RPBE predicts that the δ-hafnium nitride(001) surface (t_film = 20.4 Å) has a workfunction of 2.15 eV. Experiment gives HfN (Fm-3m) a work function of 3.7 eV.
PBEsol gives GaAl5AsP5 in No. 25 (remark: doubtful: it includes the strain energy of another functional's geometry) a GaAl5As6–GaAl5P6 mixing energy (Pmm2 endmembers as reference) of 4.956 meV/atom.
r2SCAN predicts that a sheet of BN in P-6m2 (1 layer) has a CBM depth below vacuum of 0.81 eV. Experimentally, BN (cubic, F-43m) has an electron affinity of -0.3 eV.
PBE+D3(BJ) predicts that a free-standing 2D crystal of Cu2STe in No. 99 (3-layer slab) has an electronic density of states near the Fermi level (within about 0.2 eV) of 0.643 states/eV per atom.
PET-OMAD-S (machine-learned potential) gives the (10-10) surface plane of MoP (molybdenum phosphide) in No. 194 (t_film = 14.0 Å) a surface formation energy of 1.50 J/m^2.
vdW-DF-cx predicts that the KLaTi2O6(100) surface in No. 121 (t_film = 10.9 Å) has a calculated smallest direct gap of 2.430 eV.
r2SCAN gives NaAgSc2Te4 in P4/mmm a unit-cell parameter a of 6.006 angstrom, a lattice parameter c of 5.913 angstrom, a ρ_calc of 5.693 g/cc, an average nearest-neighbor distance of 2.956 angstrom and an average distance between Te and its 6 nearest neighbours of 2.987 angstrom.
LDA predicts that the point defect Ga_Sn (site 3 of 3) in CuSn3O4 in No. 99 (on 1 of 12 sublattice sites) has an electronic density of states near the Fermi level (within about 0.4 eV) of 0.135 states/eV per atom.
PBEsol gives Ba2GeSi in No. 38 a formation energy of -0.55 eV per atom.
HSE06@PBE gives a neutral Sb-on-As antisite in Al2SbAs in P-4m2 (32-atom cell) a calculated max. energy gap near E_F of 1.365 eV and a calculated highest occupied to lowest unoccupied eigenvalue gap of 1.365 eV.
PBE predicts that the (10-10) surface plane of InN (indium nitride) (t_film = 12.3 Å) has an ionization potential of 5.13 eV.
PBEsol predicts that P substituting for O (4-fold site) in M'-YTaO4 in P2/c (6.25% P) has a unit-cell parameter a of 5.129 angstrom, a lattice constant b of 5.434 angstrom, a lattice parameter c of 5.534 angstrom, a mean nearest-neighbor distance d_NN of the dopant site of 2.383 angstrom and a relative change in volume per atom of 5.068 %.